Computed values

* bare Mo(110), ordered monolayer of the phosphonic acid C11H25O3P (R-PO(OH)2 → RPO3H* + ½ H2, R = undecyl): BEEF-vdW on rev-vdW-DF2 geometries (remark: this kind of calculation missed its lab check) packing density with the lowest energy per molecule (out of 3.58, 4.09 and 4.77) 4.77 molecules/nm²
* amorphous In-Ga-Zn oxide (In:Ga:Zn = 5:1:3), O atom (bonded to 3 In; 3.99 Å from the defect) at an O vacancy holding two H (charge +2; as one H on metal and a hydroxyl; the missing O was bonded to 3 In and 1 Zn; nearest metals In at 2.0 Å, In at 2.5 Å, In at 2.6 Å, Zn at 2.6 Å and In at 3.6 Å): r2SCAN meta-GGA (remark: such values missed their lab check; a learned potential made the glass) quadrupole coupling C_Q of ¹⁷O 3.69 MHz, field-gradient asymmetry η 0.47
* the reaction Al(C2H5)2F* → Al(C2H5)2* + F* on Al-terminated Al3Ti(110): RPBE//rev-vdW-DF2 activation barrier from the adsorbed reactant 0.45 eV, energy of the transition state relative to the gas-phase reactant 0.03 eV
* rutile TiO2 with 1 Ca for Ti and 2 interstitial H in 8 formula units, lowest arrangement found, stress-free, space group Cm, the ideal rutile cell's axes a ≤ b: DFT-LDA (remark: the same calculation in PBEsol on the r2SCAN+rVV10 structure missed its lab check) optical permittivity along a 6.14, optical permittivity along b 6.51, optical permittivity along c 6.71
* gas-phase reaction GaMe2Cl → GaMeCl + Me: a collision-limit estimate on PBE0-D3(BJ) (remark: not checked against measurements) log10 of an upper bound on the high-pressure rate constant in s⁻¹ (200 °C) -15.2, log10 of an upper bound on the high-pressure rate constant in s⁻¹ (300 °C) -9.4, log10 of an upper bound on the high-pressure rate constant in s⁻¹ (400 °C) -5.3
* amorphous In-Ga-Zn oxide (In:Ga:Zn = 3:2:1), O atom (bonded to 2 In, 1 Ga and 1 Zn; 3.85 Å from the defect) at interstitial H (charge -1; as a hydroxyl; nearest metals Zn at 2.6 Å, Ga at 2.6 Å, In at 2.8 Å, Ga at 2.9 Å and Zn at 3.3 Å): LAK on r2SCAN geometries (remark: such values missed their lab check; a learned potential made the glass; metals trap two of the electrons, and in HSE06 such forms are almost never as stable as charge +1; includes a lasting rearrangement of the glass) quadrupole coupling C_Q of ¹⁷O 1.92 MHz
* interstitial H near the interface of SiO2 on Si(110), 3.4 Å into the Si from interface 2, bonded to 2 Si at charge +1, bonded to 1 Si at charge -1: HSE06 hybrid DFT (remark: one site in one model; a metastable level; its depth differs with its charge; this method missed its lab check) transition level above valence band of amorphous SiO2 (0/-1) 4.45 eV, transition level below conduction band of amorphous SiO2 (0/-1) 3.03 eV
* aqueous-phase [B(HPO4)(OH)2]−, trigonal planar, singlet, ligand bound by 1 phosphoryl O, protonated at phosphoryl O; ligand, in any protonation state: phosphate: B3LYP-D4/C-PCM with no outer waters O-H bond length of the most positive H 0.972 Å, zero-point energy 161.0 kJ/mol, coordination number of B 3